At the DFT (r2SCAN) level, the Te-N pair (Te_Si–N_Si) in diamond cubic Si [Fd-3m] (charge +1, C3v symmetry, local vibrational mode: the only one, 2-fold degenerate) shows a ν_harm of 673 cm⁻¹, a harmonic frequency calculated in the 64-atom host supercell with one k-point of 679 cm⁻¹ and a ν̃_harm (¹⁴N → ¹⁵N at the defect's N) of 655 cm⁻¹.
According to HSE06 at r2SCAN's lattice, the S-B pair (S_O–B_Si) in α-quartz SiO2 [P3221] (charge -1, C1 symmetry, local vibrational mode: the highest of 2, in a phonon gap) (remark: its lab check passed, but had no case like this) has a ν_harm of 941 cm⁻¹.
According to r2SCAN+rVV10, the band of the Si-N stretch of NH2 bonded to Si (mixed with the motion of the slab's own bonds; skeletal bend at Si bonded to four N; 9 modes per cell) on β-Si3N4(0001) with 6.0 NH2 and 6.0 NH per nm² (1.5 nm² cell) (remark: such values missed their lab check in r2SCAN+rVV10) has an intensity-weighted mean harmonic frequency of 827 cm⁻¹ and a harmonic vibrational frequency upon H-to-D isotopic substitution of 785 cm⁻¹.
At the HSE06 at r2SCAN's lattice level, the N-N pair (N_i–N_i) in 4H-SiC [P63mc] (4H polytype, charge -2, Cs symmetry, local vibrational mode: the 2nd highest of 6 found about its light atoms, mainly a stretch of C-N) (remark: further local modes may be missing) shows a ν_harm of 1177 cm⁻¹.